DFT results

Q: What does HSE06 give for N substituting for O (site 1 of 3) in YGaO3 in C2/c (1 in 24)?
A: The calculated largest E$_g$ near the Fermi energy is 2.578 eV, the calculated highest occupied to lowest unoccupied eigenvalue gap is 2.578 eV, the total spin magnetic moment of the cell is 1 μB and the maximum spin magnetic moment on a single atom is 0.665 μB.

Q: What does r²SCAN+D4 give for Mg$_2$AgF$_5$ in Cmcm, No. 63?
A: The calculated largest E$_g$ near the Fermi energy is 2.779 eV and the calculated highest occupied to lowest unoccupied eigenvalue gap is 2.779 eV.

Q: What does PBEsol give for a (10$\bar{1}$1)-oriented Pt$_3$Au$_2$ surface in R$\bar{3}$m, No. 166 (9.7-Å-thick slab)?
A: The work function φ is 5.51 eV.

Task: estimate the r²SCAN+D3(BJ) result for a neutral O vacancy (VO) (next to 4 Bi) in BaBi$_4$O$_6$Cl$_2$ in I4/mmm, No. 139 (26-site supercell).
Answer: DOS within ~0.4 eV of E$_F$ 0.132 states/eV per atom

Q: What does HSE06+D3(BJ) give for a Se atom occupying a S lattice site (SeS) (site 1 of 4) in TaSn$_3$S$_8$ in P2/m, No. 10 (site fraction 1/16)?
A: The substitution energy E$_{sub}$ is 0.33 eV.

Task: estimate the PET-OMat-S (machine-learned potential) result for Y$_3$UBi$_4$ in Pm$\bar{3}$m, No. 221.
Answer: bulk modulus K 53 GPa

Q: What does optPBE-vdW give for Hg substituting for Cd in a sheet of CdI2 (1 in 16)?
A: The CBM depth below vacuum is 4.61 eV.

Task: estimate the HISS result for a (110)-oriented IrPdCuGa surface in F$\bar{4}$3m, No. 216 (6.3-Å-thick slab) (remark: doubtful: it includes the strain energy of another functional's geometry).
Answer: surface energy per unit area 1.85 J m⁻²

Q: What does HSE06 give for a Si atom occupying a Ge lattice site (SiGe) (site 1 of 3) in Ba$_2$MgAu$_3$Ge$_4$ in P$\bar{4}$m2, No. 115 (site fraction 1/16)?
A: The DOS within ~0.4 eV of E$_F$ is 0.311 states/eV per atom.

Task: estimate the MACE-MPA-0+D3(BJ) (machine-learned potential) result for Sn3Se4S2 in Cm.
Answer: mean atomic volume 24.6 Å3/atom

Q: What does vdW-DF give for a substitutional vanadium impurity in Rh in Fm$\bar{3}$m, No. 225 (dopant: V, 6.25%)?
A: The DOS within ~0.4 eV of E$_F$ is 1.303 states/eV per atom.

Task: estimate the PBEsol result for a (100)-oriented Pd$_5$Sn surface in C2/m, No. 12 (12.4-Å-thick slab).
Answer: DOS within ~0.2 eV of E$_F$ 0.864 states/eV per atom

Q: What does r2SCAN give for Sn4AsSeS2 in P2/m?
A: The cell parameter a is 7.118 Å, the lattice constant b is 4.120 Å and the unit-cell edge length c is 7.172 Å.

Q: What does PBEsol give for Ta$_4$MoCr in P4/mmm, No. 123 (remark: without LO-TO splitting)?
A: The highest optical phonon frequency at Γ is 246 cm-1.

Task: estimate the HSE06 result for the (110) face of baddeleyite (ZrO$_2$) (7.3-Å-thick slab).
Answer: CBM depth below vacuum 1.63 eV
In experiments on ZrO2 (phase not stated), the electron affinity is 2.5 eV.

Q: What does PBEsol give for La3IrSn3Ge2 in P-62m?
A: The DOS within ~0.2 eV of E$_F$ is 0.552 states/eV per atom.